Simulation summary

Task: estimate the PBEsol ΔSCF on r2SCAN+rVV10 geometries result for a surface Ir atom (bonded to 9 Ir, and to 2 Si of the adsorbate; 1.3 Å below the adsorbate-free surface's top heavy atom) beside reacted Si2H6 (split into HOSi (with O from the slab, on Ir), 4 × H (on Ir) and SiH (on Ir and O)) on Ir(111)-(2×2) with 0.25 ML of O in fcc sites (surface coverage 0.98 nm⁻²) (remark: its lab check passed, but had no case like this; other products may be lower).
Answer: Ir 4f7/2 core-level binding energy (CLBE, Fermi-level reference, aligned to one measured peak) 60.39 eV and Ir 4f7/2 core-level shift with respect to the substrate line -0.42 eV

Task: estimate the r²SCAN result for the H_{i}–C_{Si} center in Si (silicon) (lowest-energy configuration for each charge state).
Answer: lowest of the three principal elastic dipole components, charge -1, Fermi level pinned to the VBM (positive = lattice dilation) -14.3 eV, P_2 (principal elastic dipole components ordered P_1 ≤ P_2 ≤ P_3, positive = expansive), q = -1, E_F = E_VBM -14.3 eV and maximum eigenvalue of the elastic dipole tensor P_ij for q = -1 and E_F = E_VBM (positive = expansive) 5.8 eV

Task: estimate the RPBE on rescaled PBEsol geometries result for a free-standing 0.42 nm diameter [111] nanowire of CoAl in Pm-3m (6 atoms per repeat, as Al3Co3).
Answer: maximum magnetic moment per atomic site 1.13 μ_B, minimum local magnetic moment (negative if antiparallel to the largest) -0.05 μ_B and sum of local magnetic moments per 6-atom cell 3.24 μ_B

Task: estimate the rev-vdW-DF2 result for a bilayer of α-In2Se3 (fourfold side up) on α-In2Se3 (fourfold side down) in AbBcA BaCcB stacking (under a vertical pressure of 4 GPa, sites lettered from the bottom, anions in capitals) (remark: not checked against measurements; a layer's own planes slip at some shifts, so it may keep its form only by symmetry).
Answer: Δφ (electrostatic potential in vacuum, above minus below) 63.3 mV, interlayer shear frequency ω_S in the rigid-layer model 21.7 cm-1, layer-breathing phonon frequency with the layers treated as rigid 38.1 cm-1 and interlayer electrostatic potential difference (top minus bottom, averaged over each layer's atoms) 63.4 mV

Task: estimate the ωB97X-D3(BJ) result for gaseous TiCl(NH2)3 (name: triamidochlorotitanium).
Answer: Ti Hirshfeld charge 0.54 e, Cl Hirshfeld charge -0.24 e and stockholder (Hirshfeld) charge on each amido group -0.10 e

Task: estimate the r2SCAN+rVV10 result for Be-substituted polar orthorhombic ZrO2 with Be on 3.12% of cation sites and 1.56% of the O sites vacant to compensate it (stress-free, single Zr31BeO63 special quasirandom structure, collective polarization reversal through the Pbcm intermediate with oxygen crossing the cation planes) (remark: this method missed its lab check; real films switch at far lower fields).
Answer: E_c (intrinsic, max. path slope, forward) 20.6 MV/cm and theoretical intrinsic coercivity from the steepest slope of the polarization-reversal path, backward 12.7 MV/cm

Task: estimate the r²SCAN result for heavily doped SiGe (F-43m) with 0.926% substitution of Si by Bi ([Bi] = 2.2×10²⁰ cm⁻³) (ordered alloy, periodic dopants in charge state q = 0, undoped lattice parameters from r2SCAN, w/o SOC) (remark: the same calculation in HSE06 missed its lab check).
Answer: electron optical mass 0.332 m0 and unscreened free-carrier plasma energy 0.949 eV

Q: What does CCSD(T)//ωB97X-D3(BJ) give for the dissociation of an isolated AlBr3(CO) molecule into AlBr2(CO) and Br⁻ upon capture of a free electron (remark: not checked against measurements)?
A: The thermodynamic threshold energy at 0 K is 1.12 eV.

Q: What does rev-vdW-DF2 give for rhombohedral-stacked bilayer BN (Ab Bc from bottom to top) (at 8 GPa vertical pressure, sites listed from the bottom up, capitals for anions) (remark: not checked against measurements)?
A: The Δφ (electrostatic potential in vacuum, above minus below) is 330.6 mV, the interlayer shear frequency ω_S in the rigid-layer model is 61.8 cm-1, the layer-breathing phonon frequency with the layers treated as rigid is 164.5 cm-1 and the interlayer electrostatic potential difference (top minus bottom, averaged over each layer's atoms) is 320.3 mV.

Q: What does ωB97M-V/SMD//B3LYP-D4 give for the aqueous cleavage of the Si-N bond of Si(NH2)3-NHSiH3 (a cluster model of silicon nitride) by water (3 further explicit waters, in pure water, associative path) (remark: this method missed its lab check)?
A: The E_el(reactant complex) − E_el(separated reactants) is -36.4 kJ mol⁻¹, the TS1 electronic energy relative to the free reactants (Si-O bond forms) is 29.5 kJ mol⁻¹, the electronic energy change from the separated reactants to the first intermediate (adduct) is -72.6 kJ mol⁻¹, the electronic energy ΔE of the second TS (transfer of H) measured from the separated reactants is -12.0 kJ mol⁻¹, the ΔE_el(separated reactants → adduct IM2) is -28.5 kJ mol⁻¹ and the electronic energy of the third transition state (hydrogen transfer) with respect to the separated reactants is -23.0 kJ mol⁻¹.

Q: What does r2SCAN-D4//ωB97X-D3(BJ) give for the gas-phase dissociative ionization e⁻ + SnCl2(NMe2)2 → SnCl2(NMe2) + NMe2⁺ + 2 e⁻ (remark: not checked against measurements; a ground state's spin is unsure; the ion is taken intact, though it has a lower isomer)?
A: The thermodynamic threshold energy at 0 K is 10.33 eV.

Q: What does r2SCAN+rVV10 + spin-orbit coupling give for a vacancy–adatom pair (V_W with an adjacent H adatom) in isolated single-layer 2H-WSe2 (remark: such values missed their lab check)?
A: The trap level E_t − E_v (+/0) is -0.15 eV, the trap depth E_c − E_t (+/0) is 1.56 eV, the vacuum-aligned ε(+1/0) is -5.23 eV, the trap level E_t − E_v (0/−) is 0.76 eV, the trap depth E_c − E_t (0/−) is 0.65 eV and the vacuum-aligned ε(0/-1) is -4.33 eV.

Q: What does PBE0-D3(BJ)//ωB97X-D3(BJ) give for the gas-phase reaction WF6 + C6H5OH → W(OC6H5)F5 + HF (second reactant: a molecular model of a phenolic hydroxyl; surface modeled: an oxidised carbon mask, or a resist) (remark: not checked against measurements)?
A: The activation enthalpy ΔH‡ at 298 K for the singlet pathway from isolated reactants is 68.7 kJ mol⁻¹.

Q: What does scalar-relativistic r2SCAN give for a free pair of neutral carbon and germanium atoms (lowest state found, a positive value means Ge is the positive end of the dipole)?
A: The dipole moment with the atoms 1.5 Å apart is 1.15 D.

Q: What does HSE06 give for an O vacancy with added H near the interface of amorphous Al2O3 on amorphous In3GaZn2O8 (0.4 Å into the amorphous Al2O3 from interface 2) (remark: one site in one model; includes a wider rearrangement of the stack; not checked against measurements)?
A: The energy required to remove the H atom to a free neutral atom at fixed defect charge +1 is 3.43 eV.

Q: What does PBEsol ΔSCF on HSE06 geometries give for an O atom (bonded to 1 H at 0.96 Å and 1 Si at 1.60 Å with an angle of 120°; 3.9 Å from the defect's centre; 3.4 Å into the amorphous SiO2 from the interface at the Si face (0001) of 4H-SiC) at interstitial H (charge -1; 4.7 Å into the amorphous SiO2 from the interface at the C face (000-1) of 4H-SiC) in a stack of SiO2 on the polar faces of 4H-SiC (remark: atoms' shifts narrowly missed their lab check; one small model of the interface)?
A: The ΔE_B(O 1s) relative to the same atom in the defect-free system is -0.56 eV, the O 1s ΔBE, initial-state part (with defect minus without, same atom) is -0.59 eV and the ΔE_B^final(O 1s), screening term only, vs. the same atom without the defect is 0.03 eV.